Computed values

| compound | case | functional | average Bader charge of Lu [e] | average Bader charge of Zr [e] | average Bader charge of Nb [e] | average Bader charge of O [e] |
|---|---|---|---|---|---|---|
| (Lu, Nb)-codoped t-ZrO2 (P42/nmc) with dopants on 12.5% and 12.5% of cation sites, respectively | zero pressure, one Zr24Lu4Nb4O64 SQS | r2SCAN+rVV10 | 2.24 | 2.70 | 2.83 | -1.33 |